Simulation summary

DFT (r2SCAN) predicts that the (0001) surface of PrPt4B (space group P6/mmm) (ending in 3 Pt over PrB2 and, on the other side, ending in PrPt2 over 3 Pt) has an averaged surface energy E_surf of 1.57 J/m2 and a half the trace of the mean surface stress tensor (tensile positive) of 2.1 N/m.
DFT (r2SCAN) gives a Nb₃FeS₆(0001) slab (space group P6₃22, hexagonal) (terminated by 3 S over 3 Nb and, on the other side, terminated by Fe over 3 S) an averaged surface energy E_surf of 0.69 J/m2 and a half the trace of the mean surface stress tensor (tensile positive) of -0.3 N/m.
DFT (r2SCAN) gives a CaZn₃C₄O₁₂(112̄3) slab (space group R32, rhombohedral) (terminated by half a plane of O over C (out of ZnC₂), Ca, half a plane of O, O, O, half a plane of Zn, C, 2 O, 2 O (out of 3 O) and ZnC₂ and, on the other side, terminated by O (out of 3 O) over half a plane of Zn, C, 2 O, half a plane of O, O, ZnC (out of ZnC₂), 3 O, half a plane of O and C) an averaged surface energy E_surf of 0.60 J/m2, an occupied surface-state energy referenced to the valence band top of 0.32 eV, an E_CBM − E_SS (lowest unoccupied surface state) of 0.24 eV and a half the trace of the mean surface stress tensor (tensile positive) of 1.0 N/m.
r2SCAN+U predicts that a Ni₅Ca₆O₁₅(010) slab (space group P2₁, monoclinic) (terminated by Ca over O and, on the other side, terminated by Ca₂O over CaO) has an averaged surface energy E_surf of 0.92 J/m2, an occupied surface-state energy referenced to the valence band top of 0.28 eV and a half the trace of the mean surface stress tensor (tensile positive) of 0.6 N/m.
DFT (r2SCAN) predicts that an Al₁₆Ru₇Sc₆(111) slab (space group Fm3̄m, cubic) (terminated by 3 Al over Ru₄Al₂ and, on the other side, terminated by 3 Sc over 3 Al) has an averaged surface energy E_surf of 1.79 J/m2 and a half the trace of the mean surface stress tensor (tensile positive) of 1.6 N/m.
DFT (r2SCAN) predicts that the (010) surface of FePt2 (space group Cmcm) (ending in Pt over Pt and, on the other side, ending in Fe over Pt) has an averaged surface energy E_surf of 2.12 J/m2 and a half the trace of the mean surface stress tensor (tensile positive) of 2.7 N/m.
DFT (r2SCAN) gives a FeMoV₂(111) slab (space group Fm3̄m, cubic) (terminated by Mo over V and, on the other side, terminated by V over Fe) an averaged surface energy E_surf of 3.02 J/m2 and a half the trace of the mean surface stress tensor (tensile positive) of 1.7 N/m.
DFT (r2SCAN) gives the (01-12) surface of Mg2ScCr3S8 (space group R-3m) (ending in half a plane of Mg over 2 S and, on the other side, ending in half a plane of Mg over S) an averaged surface energy E_surf of 0.67 J/m2, an occupied surface-state energy referenced to the valence band top of 0.32 eV, an E_CBM − E_SS (lowest unoccupied surface state) of 0.37 eV and a half the trace of the mean surface stress tensor (tensile positive) of 1.3 N/m.
DFT (r2SCAN) gives an InNi₂Tm₄Ge₄(100) slab (space group C2/m, monoclinic) (terminated by Ge over Tm and, on the other side, terminated by In over Ge) an averaged surface energy E_surf of 1.30 J/m2 and a half the trace of the mean surface stress tensor (tensile positive) of 1.2 N/m.
DFT (r2SCAN) predicts that an AuMn(100) slab (space group P4/mmm, tetragonal) (terminated by Mn over Au and, on the other side, terminated by Au over Mn) has an averaged surface energy E_surf of 1.50 J/m2 and a half the trace of the mean surface stress tensor (tensile positive) of 1.1 N/m.
DFT (r2SCAN) predicts that a stannite-type silver zinc tin sulfide(101) slab (terminated by Ag over S and, on the other side, terminated by S over Sn) has an averaged surface energy E_surf of 0.57 J/m2 and a half the trace of the mean surface stress tensor (tensile positive) of 0.4 N/m.
DFT (r2SCAN) gives a Ga₇PdLa₂(100) slab (space group P4mm, tetragonal) (terminated by LaPdGa₃ over LaGa₄ and, on the other side, terminated by LaGa₄ over LaPdGa₃) an averaged surface energy E_surf of 0.97 J/m2 and a half the trace of the mean surface stress tensor (tensile positive) of 2.2 N/m.
DFT (r2SCAN) gives the (001) surface of L10 PdZn (space group P4/mmm) (ending in Pd over Zn and, on the other side, ending in Zn over Pd) an averaged surface energy E_surf of 1.77 J/m2 and a half the trace of the mean surface stress tensor (tensile positive) of 1.3 N/m.
DFT (r2SCAN) gives an Os₂LaSi₂(001) slab (space group I4/mmm, tetragonal) (terminated by Si over 2 Os and, on the other side, terminated by La over Si) an averaged surface energy E_surf of 1.51 J/m2 and a half the trace of the mean surface stress tensor (tensile positive) of 0.4 N/m.
DFT (r2SCAN) predicts that the (111) surface of Ag2CdSiTeS3 (space group Cm) (ending in S over Si and, on the other side, ending in Ag over S) has an averaged surface energy E_surf of 0.32 J/m2 and a half the trace of the mean surface stress tensor (tensile positive) of 0.2 N/m.
DFT (r2SCAN) gives an AgGeSiP₃(111̄) slab (space group Cm, monoclinic) (terminated by 2 P over P and, on the other side, terminated by AgGeSi over P) an averaged surface energy E_surf of 0.53 J/m2 and a half the trace of the mean surface stress tensor (tensile positive) of 1.5 N/m.